Simulation summary

[r2SCAN+D3(BJ)] MoSeTe [P-3m1]: cell volume per atom = 22.8 Å³/atom
[GGA-PBEsol] MgIn2SnAs4 [P1]: formation enthalpy = -0.23 eV per atom
[optPBE-vdW] PdAuSn6 [R-3] (remark: doubtful: it includes the strain energy of another functional's geometry): formation enthalpy = -0.10 eV per atom
[rVV10] C10H6As4O4 [Fmmm], biaxially strained by +2.4% in the (001) plane: density of states N(E) averaged over approximately E_F ± 0.4 eV = 0.067 states/eV per atom, energy difference ΔE with respect to the unstrained lattice = 0.587 meV/atom, direction-averaged in-plane stress σ_ip (positive for tension) = 0.242 GPa
[HSE] Pb4MgS3Se2 [I4mm], +4.5% shear deformation between [100] and [001] (remark: doubtful: the cells may differ in a second way, such as a distortion that only some of them made, so their differences needn't come from the stated change): average nearest-neighbor distance = 2.735 Å, shortest Pb nearest-neighbour distance = 2.791 Å, maximum distance from Pb to its first-shell neighbors = 3.398 Å
[GGA-PBEsol] W2MnPtNi2 [P4mm] (remark: not the ground state): bulk modulus B = 261 GPa
[HSE] ZnGeSb2 [R3m]: density of states N(E) averaged over approximately E_F ± 0.2 eV = 0.132 states/eV per atom
[GGA-PBEsol] LaTaN2O [Fmmm], -3% uniaxial strain parallel to [100]: orientationally averaged effective hole mass (harmonic average) = 0.295 m0, energy difference ΔE with respect to the unstrained lattice = 13.81 meV/atom, stress along the uniaxial loading direction (positive for tension) = -11.47 GPa